First-principles data

calcium ruthenium platinum silicide (Ca<sub>2</sub>RuPt<sub>3</sub>Si<sub>4</sub>) (P-4m2, #115), neutral Ca-on-Si antisite defect (CaSi) (site 2 of 3), 40-atom host supercell by AM05 → density of states within about 0.4 eV of the Fermi energy 0.382 states/eV per atom
TaNi intermetallic (P4/nmm, #129), (001) surface plane, 17.3 Å thick film by optB86b-vdW → workfunction 4.71 eV
Ca2SiTe4 (Cmmm) by mBEEF → V/N 34.9 Å³ per atom
yttrium gallium germanide (YGaGe) (P3m1, #156), (11-20) surface plane, 4.1 Å thick film by HSE → density of states within about 0.2 eV of the Fermi energy 0.414 states/eV per atom
tungsten rhenium oxide (W<sub>2</sub>ReO<sub>9</sub>) (Cmmm, #65), neutral O vacancy (VO) (site 1 of 4), 24 atoms per supercell, pure elements as reference by r²SCAN → defect formation energy 3.75 eV
Hf3MoRu2 (P4/mmm), (110) surface, 4.5 Å film by r2SCAN+SOC → workfunction 3.92 eV
Na<sub>5</sub>AuBr<sub>2</sub>Cl<sub>2</sub> (C2/m, #12) by PET-MAD-S 1.6 (machine-learned potential) → formation energy per atom -1.61 eV atom⁻¹
thallium chromium sulfide (TlCr<sub>5</sub>S<sub>8</sub>) (C2/m, #12), neutral S vacancy (VS) (site 3 of 4), 28-atom host supercell by OFR2 (remark: not the ground state) → net spin magnetisation per cell 32 μB, largest atomic spin magnetic moment 3.379 μB